Simulation summary

At the Boltzmann equation in r²SCAN level, Mg3V2O8 (Cmce) shows a share of the lattice thermal conductivity that is tunnelling between modes at 300 K by the Boltzmann equation in r2SCAN of 6.22 %, a ratio of the best direction's lattice thermal conductivity to the worst's at 300 K by the Boltzmann equation in r2SCAN of 1.22, a lattice thermal conductivity in its worst direction at 300 K by the Boltzmann equation in r2SCAN of 8.65 W/(m K), a mean width of the phonons, as a share of their frequency, at 300 K by the Boltzmann equation in r2SCAN of 1.43 % and a mean lattice thermal conductivity in r2SCAN at 300 K of 9.5 W/(m K).